Calculated properties

| crystal | case | functional | remark | mean bond distance of the stretching bonds [Å] |
|---|---|---|---|---|
| AlN(10-10) surface with each top-layer Al capped by one OH and each top-layer N by one H | band of the O-H stretch of weakly hydrogen-bonded OH bonded to Al (one mode per cell) at the reacting site after the step O-H* + SiMe3(NMe2) → O-SiMe3* + HNMe2, 0.9 nm² cell | rev-vdW-DF2 | the product may have lower forms | 0.971 |
| amorphous Si3N4 with 4.3 NH2 and 4.3 NH per nm² | band of the symmetric N-H stretch of NH2 bonded to Si (2 modes per cell) at the reacting site before the step N-H* + SiMe3(NMe2) → N-SiMe3* + HNMe2, 1.2 nm² cell | PBEsol | one small patch, and a learned potential made the glass | 1.024 |